DFT results

compound	case	functional	remark	result
clean Mo(110) surface	Mo(CO)6 adsorbed on a full inhibitor layer of HCOOH (bound by HCOOH → CHO2* + ½ H2; 7.2 per nm²), less one molecule per cell,, 1.54 nm² cell, gas at 10 Pa	transition-state theory on r2SCAN+rVV10	not checked against measurements; with estimated vibrations	common logarithm of the fraction of sites occupied by the intact molecule at equilibrium at 250 °C, disregarding reactions -6.5
clean Cu(111) surface	(2,4-dimethylpentadienyl)(ethylcyclopentadienyl)ruthenium adsorbed on a full inhibitor layer of 3-hexyne (bound by hexyne → C6H9* + ½ H2; 2.7 per nm²), less one molecule per cell,, 1.48 nm² cell	transition-state theory on optB88-vdW//r2SCAN+rVV10	not checked against measurements; with estimated vibrations	Arrhenius activation energy for molecular desorption (250 °C) 1.00 eV; log10 of the rate coefficient for molecular desorption in s⁻¹ at 150 °C 7.0; log10 of the rate coefficient for molecular desorption in s⁻¹ at 250 °C 9.3; log10 of the rate coefficient for molecular desorption in s⁻¹ at 350 °C 10.8
α-cristobalite SiO2(101) with 4.9 single silanols per nm²	(1-ethyl-1,4-cyclohexadiene)(ethylbenzene)ruthenium adsorbed, 1.63 nm² cell, gas at 10 Pa	transition-state theory on r2SCAN+rVV10	not checked against measurements	common logarithm of the fraction of sites occupied by the intact molecule at equilibrium at 250 °C, disregarding reactions -6.0
amorphous HfO₂ surface bearing 6.7 OH groups per nm²	reaction O-H* + HfCpCl3 → O-Hf(C5H5)Cl2* + HCl (HfCpCl3 = trichloro(cyclopentadienyl)hafnium) at a full inhibitor layer of acetylacetone (enol) (bound by Hacac + OH* → C5H7O2* + H2O; 3.3 per nm²), less one molecule per cell,, 1.19 nm² cell	ωB97M-V//r2SCAN+rVV10	not checked against measurements; one patch of a glass that a learned potential made; the inhibitors move aside, over an unknown barrier	ΔEr for non-interacting reactants going to non-interacting products -0.04 eV